Task: estimate the r²SCAN result for Ga$_7$P$_3$Bi$_3$Sb (R3m).
Answer: calculated E$_g$ 0.00 eV